Computed values

crystal & case & method & remark & vacuum level offset between the modified and unmodified surfaces (modified minus unmodified), referenced to the bulk-like region of the slab [eV] \\
\hline
restructured amorphous SiO2 surface bearing OH groups following uptake of 5.5 HF per nm² & 1.45 nm² surface cell & HSE06//r²SCAN+rVV10 & a rebuilt layer, which a real surface needn't reach; one patch of a glass that a learned potential made & 0.52 \\
AlN(10-10), with one NH2 on each top Al and one H on each top N, after replacing 6.5 NH2 per nm² by F & 0.93 nm² surface cell & r²SCAN+rVV10 & - & 2.49 \\
initially bare rutile SnO2(110) surface at HCl coverage of 1.6 nm⁻² & 1.29 nm² surface cell & HSE06//r²SCAN+rVV10 & sensitive to the slab's thickness & -0.05 \\
fluorinated In2O3(111) in the bixbyite structure, with 3.4 bridging F nm⁻², after replacing 3.4 O nm⁻² by 2 F each & 1.78 nm² surface cell & HSE06//r²SCAN+rVV10 & a rebuilt layer, which a real surface needn't reach & 0.33 \\
initially clean GaAs(110) with 2.2 adsorbed HF molecules per nm² & 1.35 nm² surface cell & RPBE//r²SCAN+rVV10 & r2SCAN+rVV10 missed its lab check on level shifts & 0.60 \\
rearranged model of F-containing a-HfO2 with HF adsorbed at an areal density of 3.3 nm⁻² & 1.20 nm² surface cell & HSE06//r²SCAN+rVV10 & a rebuilt layer, which a real surface needn't reach; one patch of a glass that a learned potential made & -0.43 \\
initially bare Si(100), with buckled dimers (p(2×2)), after adsorbing 13.5 Br per nm² & 1.18 nm² cell & r²SCAN+rVV10 & a rebuilt layer, which a real surface needn't reach; this method missed its lab check on level shifts & 0.55 \\
Si0.5Ge0.5(100), with OH on each dimer's Si and H on its Ge, on alternate sides of the row, after replacing 1.6 OH per nm² by Cl & 1.23 nm² surface cell & r²SCAN+rVV10 & one random arrangement of the alloy; this method missed its lab check on level shifts & 0.41 \\